Simulation summary

Within r2SCAN, CrTiAs2 [Pmma, No. 51] is found to have a net magnetic moment μ of 0.77 Bohr magnetons per atom.
Within r2SCAN, ordered In0.75Ga0.25P [I-42m, No. 121] is found to have a density ρ of 4.60 g cm⁻³, an energy above the lowest-energy combination of other phases of 11 meV atom⁻¹ and an atomisation energy per atom of 3.35 eV/atom.
Sn2Tl2S5 [C2/c, No. 15] (wavelength: 355, thickness: 2000, diameter: 80, bias: 5, gap: HSE06, bands: semilocal, electron mobility: 20, hole mobility: 1.5, permittivity: 10, shift: 0.7) was studied in HSE06, with r²SCAN's spin-orbit correction and a shift set by hand (remark: with an input set by hand), where its computed bandgap of the photodiode absorber equals 2.81 eV.
Within r2SCAN, NbTi4C4 [I4/m, No. 87] is found to have a shear modulus of 159 GPa and an E-modulus of 384 GPa.
Within PBEsol, the (0 0 1) Nb2LaGe2 surface [I4/mmm, No. 139] is found to have a work function of 2.65 eV.
Within r²SCAN+rVV10, the (11-21) ordered Mg0.8Cd0.2Te surface [P3m1, No. 156] is found to have a specific surface energy of 0.47 J/m².
WCaO4 [I4_1/a, No. 88] was studied in Boltzmann equation in r²SCAN, where its relative coherence contribution to the lattice thermal conductivity at 300 K (r2SCAN) equals 12.76 %, its max/min LTC anisotropy at 300 K (DFT-r2SCAN + BTE) equals 1.11, its lattice thermal conductivity along the least conductive direction at 300 K (BTE, r2SCAN) equals 2.64 W/m-K, its mode-averaged phonon linewidth normalized by frequency at 300 K with the r2SCAN meta-GGA equals 2.7 % and its directionally averaged lattice thermal conductivity κL at 300 K from the r2SCAN phonon BTE equals 2.83 W/m-K. Experiment gives it a thermal conductivity of 4.6 W/(m K) (single crystal).
In2MgN2 [R-3m, No. 166] (temperature: 300, mass of: Mg, mass: 6.0) was studied in Boltzmann equation in r²SCAN, with Mg's mass set to 6, where its average lattice thermal conductivity at 300 K (BTE, r2SCAN) with the atomic mass of one element changed equals 13.80 W/m-K, its largest principal value of the r2SCAN BTE lattice thermal conductivity tensor at 300 K with the mass of one element artificially altered equals 15.24 W/m-K, its κ_lat along the lowest-conductivity axis (T = 300 K, BTE, r²SCAN, mass of one atomic species changed) equals 10.93 W/m-K, its lattice thermal conductivity anisotropy κ_max/κ_min at 300 K with one element's mass changed (BTE, r2SCAN) equals 1.40, its isotopically pure average lattice thermal conductivity at 300 K (r2SCAN, BTE, one element's mass changed) equals 13.89 W/m-K and its mean relative phonon linewidth at 300 K (BTE, r2SCAN, one element's mass changed) equals 2.26 %.
Cr3BO6 [Pnma, No. 62] (temperature: 300) was studied in PBEsol (remark: without scattering by spins), where its lattice thermal conductivity along the most conductive direction at 300 K from the Boltzmann transport equation with PBEsol equals 32.99 W/m-K, its orientation-averaged κph at 300 K with all elements monoisotopic, from PBEsol Boltzmann transport equals 27.90 W/m-K, its phonon thermal conductivity in the a direction at 300 K from the BTE with PBEsol force constants equals 23.65 W/m-K, its PBEsol phonon thermal conductivity in the b direction at 300 K from Boltzmann transport theory equals 25.84 W/m-K and its c-axis lattice thermal conductivity at 300 K (BTE, PBEsol) equals 32.99 W/m-K.
Li3AgGe [R3m] was studied in r²SCAN+rVV10, where its bulk modulus equals 45 GPa.
Within r2SCAN, ZrSc4O [R-3m, No. 166] is found to have a shear modulus of 49 GPa and an E-modulus of 122 GPa.
Within phonons alone in r²SCAN, at 300 K, Rh3Y2La2 [I2_13, No. 199] is found to have a r2SCAN electron mean free path at 300 K, including any spin-orbit correction of 2.3 nm and a phonon-limited electrical resistivity at 300 K (r2SCAN, including any spin-orbit correction) of 131.47 μΩ·cm.
Cr2Tm2C3 [C2/m, No. 12] was studied in r²SCAN, with independent particles, where its k (film, λ = 193 nm) equals 1.80 and its thin-film refractive index (n) at λ = 193 nm equals 1.80.
Within r2SCAN, Sr2CdWO6 [P21/c] is found to have a κ_lat along the a axis at 300 K from the phonon Boltzmann equation in r2SCAN of 2.67 W/m-K, a r2SCAN lattice thermal conductivity κL in the b direction at 300 K from the phonon Boltzmann equation of 2.52 W/m-K, a c-axis lattice thermal conductivity at 300 K from the Boltzmann transport equation with r2SCAN of 2.78 W/m-K, a phonon mean free path at 50% cumulative lattice thermal conductivity at 300 K (BTE, r2SCAN) of 20.1 nm, a Tr(κL)/3 of the isotopically pure material at 300 K (BTE, r2SCAN functional) of 2.71 W/m-K and a relative weight of four-phonon processes in the scattering of heat-conducting phonons at 300 K (r2SCAN Boltzmann transport) of 10.4 %.
InPt2Y [P6_3/mmc, No. 194] was studied in linear response in r²SCAN, where its total EPC strength equals 0.44.
Within r2SCAN, ScAsO3 [Pnma, No. 62] (temperature: 300) is found to have a lattice thermal conductivity along the most conductive direction at 300 K (BTE, r2SCAN) of 7.55 W/m-K, a Tr(κL)/3 of the isotopically pure material at 300 K (BTE, r2SCAN functional) of 6.63 W/m-K, a relative weight of four-phonon processes in the scattering of heat-conducting phonons at 300 K (r2SCAN Boltzmann transport) of 3.2 %, a phonon mean free path at 50% cumulative lattice thermal conductivity at 300 K (BTE, r2SCAN) of 29.1 nm, a κ_lat along the a axis at 300 K from the phonon Boltzmann equation in r2SCAN of 6.29 W/m-K and a r2SCAN lattice thermal conductivity κL in the b direction at 300 K from the phonon Boltzmann equation of 7.55 W/m-K.